First-principles data

When a surface Pt atom (bonded to 9 Pt, and to N of the adsorbate; 0.2 Å above the adsorbate-free surface's top heavy atom; one of 2 alike) beside the adsorbed product of the step SiMe3(NMe2) → SiMe3* + NMe2* on Pt(111) (clean surface) (coverage 0.94 per nm²) is calculated with r2SCAN on r2SCAN+rVV10 geometries (remark: the program warned about the relaxation's electronic state; the product may have lower forms), the Bader atomic charge q(Pt) in the electronic ground state is 0.12 e, the Bader charge on core-ionised Pt, counting the hole's positive charge is 0.15 e and the spread of initial-state Pt 4f7/2 binding-energy shifts over like sites (maximum minus minimum) is 0.06 eV.
When single Pt atom on suspended h-BN monolayer with a tetravacancy centred on one N whose 6 edge atoms are substituted by O (where it lands) is calculated with r2SCAN+rVV10, the QB(Pt) is 0.00 e, the m_Hirshfeld(Pt) is 0.00 μ_B, the net spin moment is 0 μ_B, the closest Pt–O distance is 1.99 Å and the closest Pt–B distance is 2.34 Å.